Calculations on the etch step HF(g) → F (on 3 Co) + H (on 3 Co) (HF breaking its H-F bond) on clean Co(0001) (0.84 nm² slab cell) with transition-state theory on RPBE//r²SCAN+rVV10 (remark: not checked against measurements) yield a log10 of the reaction rate per free site (s⁻¹) from the gas at 1 Torr and 25 °C of -6.2, a log10 of the reaction rate per free site (s⁻¹) from the gas at 1 Torr and 250 °C of -2.0 and a log10 of the reaction rate per free site (s⁻¹) from the gas at 1 Torr and 600 °C of 0.4.
With r²SCAN+rVV10, we obtain for a free-standing (101) film of 3 cation layers cut from tetragonal (P42/nmc) HfO2 (indexed on a 3.6 × 3.6 × 5.2 Å cell, with 4 × (O replaced by 2 F) on each face per 45 Å² cell) (remark: not checked against measurements; it may have no barrier to the lower form; only metastable) a ⟨q_Bader⟩ of cations in cation layer 1 (surface layer = 1, average of both faces) of 2.72 e and a ⟨q_Bader⟩ of cations in cation layer 2 (surface layer = 1, average of both faces) of 2.69 e.
Calculations on amorphous indium gallium oxide (2:1 In:Ga) with one O replaced by N (O site initially coordinated by four In (2.12, 2.15, 2.24, 2.26 Å), Fermi level at the CBM, chemical potentials from ½N₂ and ½O₂) with DD-PBE0 (remark: a learned potential made the glass; not checked against measurements, and a related check on crystals missed; one site in one model) yield a formation energy at charge +1 of 4.87 eV and a formation energy at charge -1 of 3.50 eV.
Calculations on Hf₀.₅Zr₀.₅O₂:(In,Ta) in the polar Pca2₁ phase, on 6.25% and 6.25% of cation sites respectively (stress-free, one Hf₁₄Zr₁₄In₂Ta₂O₆₄ SQS, homogeneous ferroelectric reversal along the tetragonal-mediated path) with DFT-r2SCAN (remark: not checked against measurements) yield an energy barrier to polarisation reversal, ΔEb of 57.8 meV per formula unit, an end-point energy difference of the switching path (final minus initial) at fixed dopant arrangement of -1.8 meV per formula unit and a Psp (half the switching charge along c) of 51.4 μC/cm².